DFT results

According to LDA (VWN), Cu4 Ti3 [I4/mmm] has a density of states within about 0.2 eV of the Fermi energy of 0.632 states/eV per atom.
According to OFR2, Sn1 Ta3 [Pm-3n] (+2% uniaxial deformation along [111]) has a density of states within about 0.2 eV of the Fermi energy of 1.093 states/eV per atom.
According to DFT-PBEsol, Al1 Co1 Rh1 [P3m1] has a density of states within about 0.2 eV of the Fermi energy of 0.952 states/eV per atom, a spin polarization P close to the Fermi level of -18.46 %, a Hill-averaged shear modulus G_H of 97.15 GPa, an E_Hill of 247.4 GPa, an elastic stiffness c11 of 318.7 GPa and an elastic stiffness c12 of 119.0 GPa.
According to hybrid DFT (HSE06), γ-molybdenum monocarbide ((0001) in-plane biaxial strain of +0.75%) has a density of states within about 0.2 eV of the Fermi energy of 0.161 states/eV per atom and a mean magnitude of the group velocity on the Fermi surface of 6.214 10⁵ m/s.
According to optB88-vdW, NiTe2 (nickel ditelluride) [R-3m] has a density of states within about 0.2 eV of the Fermi energy of 0.672 states/eV per atom and a mean magnitude of the group velocity on the Fermi surface of 4.137 10⁵ m/s.
According to hybrid DFT (HSE06), C1 Si5 Sn4 [R3m] (P = 1.5 GPa) has a density of states within about 0.2 eV of the Fermi energy of 0.030 states/eV per atom.
According to OFR2, Au4 Sb1 Sn1 [P4mm] has a density of states within about 0.2 eV of the Fermi energy of 0.297 states/eV per atom.
At the DFT (r2SCAN) level, Ag2 F5 Pd1 [C2/m] shows a density of states within about 0.2 eV of the Fermi energy of 0.096 states/eV per atom.
According to rev-vdW-DF2, Ga1 In3 N3 Sb1 [P3m1] (at the lattice parameters of In3AlN3Sb) has a density of states within about 0.2 eV of the Fermi energy of 0.246 states/eV per atom.
According to hybrid DFT (HSE06), Ga1 Mn2 N1 Pd1 [P4/mmm] (remark: not the ground state) has a density of states within about 0.2 eV of the Fermi energy of 0.278 states/eV per atom, a spin polarization P close to the Fermi level of -10.80 % and a maximum site-projected spin moment of 3.694 Bohr magnetons.
At the r²SCAN+rVV10 level, NbS2 (niobium disulfide) [R-3m] shows a density of states within about 0.2 eV of the Fermi energy of 0.618 states/eV per atom and a mean magnitude of the group velocity on the Fermi surface of 4.360 10⁵ m/s.
At the DFT (r2SCAN) level, Al1 Mo1 O2 [R-3m] (P = 8 GPa) shows a density of states within about 0.2 eV of the Fermi energy of 0.243 states/eV per atom and a mean magnitude of the group velocity on the Fermi surface of 6.890 10⁵ m/s.
At the revTPSS level, In5 N2 P2 Sb1 [I-4m2] shows a density of states within about 0.2 eV of the Fermi energy of 0.183 states/eV per atom.
According to mBEEF, Co2 Lu4 Ni1 Zn1 [R-3m] (at the lattice parameters of Sc4Co2NiZn) has a density of states within about 0.2 eV of the Fermi energy of 0.634 states/eV per atom.
According to hybrid DFT (HSE06), Al2 C1 In1 [P6_3/mmc] (P = 2 GPa) has a density of states within about 0.2 eV of the Fermi energy of 0.115 states/eV per atom.
At the DFT-PBEsol level, Ag1 Al1 Cu1 Pt1 [Pmmm] shows a density of states within about 0.2 eV of the Fermi energy of 0.383 states/eV per atom and a mean magnitude of the group velocity on the Fermi surface of 6.838 10⁵ m/s.